DFT-HSE06 gives the Zn₂Ti₃N (001) surface (space group P4₁32) (8.4 Å film) a density of states within about 0.2 eV of the Fermi level of 0.592 states/eV per atom.
PET-OMat-S (machine-learned potential) predicts that a neutral V_Cs center in TlNaCs₂F₆ (space group Fm3̄m) (40-atom cell, from the pure elements) has a defect formation energy of 5.84 eV.
r2SCAN+SOC predicts that a K_Sr center (next to 5 F and 4 O) in MnSr₂O₃F (space group P4/nmm) (25% K) (remark: not the ground state) has a density of states within about 0.4 eV of the Fermi level of 0.115 states/eV per atom, a net spin moment of the cell of 6.998 μB, a largest spin moment on one atom of 3.397 μB and a largest orbital moment on one atom, in size of 0.014 μB.
DFT-HSE06 gives MnRaSbF (space group P4/nmm) (remark: not the ground state) a net moment of 1.24 μB/atom.
DFT (LDA) gives an Ag_Ni center in NiIr₂Zr (space group P4/mmm) (1 in 8) a density of states within about 0.4 eV of the Fermi level of 0.800 states/eV per atom.
DFT-HSE06 gives RhCr₈ (space group I4/mmm) a calculated band gap of 0.00 eV.
SevenNet-l3i5 (machine-learned potential) predicts that a neutral V_Ta center (next to 8 Rh and 4 Ta) in Rh₂IrTa₃ (space group P4/mmm) (24-atom cell, from the pure elements) has a defect formation energy of 1.36 eV.
DFT-PBEsol gives ScAgZn2 (space group F-43m) an elastic constant C44 of 52.26 GPa and a Poisson's ratio (Hill average) of 0.366.
DFT-r2SCAN predicts that a neutral Teᵢ center in Pb₆S₂SeTe₃ (space group C2) (36-atom cell) has a calculated widest gap near the Fermi level of 0.767 eV and a calculated gap between filled and empty levels of 0.767 eV.
LAK gives In₄AsNSb₂ (space group Pm) (remark: doubtful: it includes the strain energy of another functional's geometry) an energy of formation of -0.12 eV/atom.
r2SCAN+D3(BJ)-ATM gives Sr substituting for K (10-fold site) in K3PdH5 (space group P4/mbm) (1 in 12) (remark: doubtful: the moment doesn't fit the electron count, so bands are partly filled on this k-mesh) a net spin moment of the cell of 0.524 μB and a largest spin moment on one atom of 0.024 μB.
rMS-RPBEl gives the (10-10) surface of NaN3 (space group R-3m) (8.4 Å film) an electron affinity of 1.99 eV.
DFT-r2SCAN predicts that a Ga_Sb center in Sr₂Sb (space group I4/mmm) (1 in 10) (remark: doubtful: the cells may be in different spin or electronic states, so their differences needn't come from the stated change) has a lattice constant a of 5.020 Å, a lattice constant c of 17.94 Å, a mean distance from the doped site to its 9 nearest neighbours of 3.499 Å and a change in volume per atom of -0.440 %.
DFT-HSE06 gives a neutral V_P center (next to 2 Nb and 4 Ta) in ordered Ta₀.₇₅Nb₀.₂₅P (space group Imm2) (32-atom cell) a density of states within about 0.4 eV of the Fermi level of 0.221 states/eV per atom.
DFT (LDA) predicts that the CoMnGe (101̄0) surface (space group P6₃/mmc) (13.9 Å film) has a density of states within about 0.2 eV of the Fermi level of 0.885 states/eV per atom, a spin polarisation near the Fermi level of -14.40 % and a largest spin moment on one atom of 2.639 μB.
DFT-r2SCAN gives the (010) surface of Ca2CrNbO6 (space group P21/c) (5.5 Å film) (remark: not the ground state) an electron affinity of 2.62 eV.
DFT-HSE06 gives a (110) film of MgScRhPd (about 11 Å thick, with Ag for the outermost Mg) a calculated band gap of 0.00 eV.
DFT-PBEsol gives an O_N center (next to 6 V) in V₂Ti₂CN₃ (space group R3̄m) (1 in 12) a density of states within about 0.4 eV of the Fermi level of 0.453 states/eV per atom.
DFT-HSE06 predicts that Sn2Ag3AuIn2Bi2 (space group P3m1) (remark: doubtful: it includes the strain energy of another functional's geometry) has an energy of formation of 0.12 eV/atom.
DFT (LDA) predicts that the (100) surface of YRh2B2C (space group I4/mmm) (9.4 Å film) has a work function of 4.55 eV.
DFT-r2SCAN gives the V₅Ti (100) surface (space group Cmmm) (4.3 Å film) a density of states within about 0.2 eV of the Fermi level of 1.085 states/eV per atom.
DFT-r2SCAN predicts that the TiHf₂Si₂ (100) surface (space group P4/mbm) (10.1 Å film) has a work function of 3.76 eV.
SevenNet-l3i5 (machine-learned potential) predicts that a neutral Rbᵢ center in HgNaRbF₆ (space group P312) (27-atom cell, from the pure elements) has a defect formation energy of -5.23 eV.
OFR2 predicts that VRuMo2O10 (space group P4) has a density of states within about 0.4 eV of the Fermi level of 0.199 states/eV per atom, a spin polarisation near the Fermi level of 47.57 % and a largest spin moment on one atom of 0.810 μB.